DFT results

Crystal; Case; Method; Remark; Smallest-magnitude principal value of the ¹¹⁵In hyperfine tensor [MHz]; Principal ¹¹⁵In hyperfine coupling constant of intermediate magnitude [MHz]; Largest-magnitude principal component of the indium-115 hyperfine interaction [MHz]
bixbyite indium(III) oxide; copper substitutional on indium (Cu_In), charge 0, spin 1, on the In site with 6 O at a mean 2.18 Å, about S6 symmetry, nucleus: In with 6 O at 2.14 to 2.23 Å, 6.36 Å from the atom with the most spin, mean of 6 alike; HSE06 hybrid DFT; the isotropic part lacks core polarization; -1.16; -1.31; -1.36